Formula & Space group & Functional & Result \\
\hline
C₁₄H₁₄FeO₇ & P2₁ & r2SCAN+rVV10 shifted to the HSE06 gap & long-wavelength index of refraction 1.72; electronic contribution to the dielectric constant 2.97; index of refraction at 589 nm 1.76; long-wavelength birefringence 0.035; Δn at 589 nm 0.038; Abbe's number 29 \\
MgCdSe2 & Cm & r2SCAN+rVV10 & G 15.7 GPa; Young's modulus 42.8 GPa; Poisson's ratio ν 0.36; theoretical density 4.50 g/cm3; modulus of hydrostatic compression 52.1 GPa; elastic anisotropy (universal index) 1.2 \\
TiTa₃O₆ & R3̄ & r2SCAN+U & C11 273 GPa; C12 112 GPa; C13 122 GPa; C33 285 GPa; C44 103 GPa; C14 28.4 GPa \\
Hf₄AuGa₃ & Pmm2 & DFT-r2SCAN & calculated energy band gap 0.0 eV \\
C12H17BO4S & P-1 & DFT-HSE06 & calculated lowest direct bandgap 4.45 eV; calculated energy gap including spin-orbit interaction 4.43 eV \\
Y₄BiSe₃ & Cmmm & r2SCAN+rVV10 & ρλ along the worst axis 27.2 ×10⁻¹⁶ Ω m² \\
Cs₂HfBr₄F₂ & I4/mmm & r2SCAN+rVV10 & electron effective mass m_n* (density of states) 3.3 mₑ; effective density of states for electrons at T = 300 K 1.5e+20 cm⁻³; energy separation to the next conduction band 1.16 eV; valence-band hole effective mass 1.3 mₑ; m_dh* 2.5 mₑ; valence-band effective DOS at 300 K 1e+20 cm⁻³ \\
La2Rh3GaSi4 & P-4m2 & DFT-r2SCAN & size of the Ga NMR quadrupolar coupling C_Q 22.0 MHz; highest zero-field quadrupole resonance frequency of the Ga nuclei 11.0 MHz \\
Sr₃PdSn₃ & C2/m & DFT-r2SCAN & formation energy per atom -0.8 eV/atom \\
NbRu₄Ga₃ & Pmmm & DFT-r2SCAN & Nb 4d partial density of states at the Fermi level per eV per Nb atom 0.28; Ru 4d partial density of states at the Fermi level per eV per Ru atom 0.64; Ga 4s partial density of states at the Fermi level per eV per Ga atom 0.016; Ga 4p partial density of states at the Fermi level per eV per Ga atom 0.16 \\
Ni4TiGeO8 & F-43m & r2SCAN+U & net spin moment 0.0 μB per atom \\
YSc2S3 & Immm & DFT-r2SCAN & mean Bader basin volume V_Bader of Y 14.6 Å^3; mean Bader basin volume V_Bader of Sc 11.1 Å^3; mean Bader basin volume V_Bader of S 25.5 Å^3 \\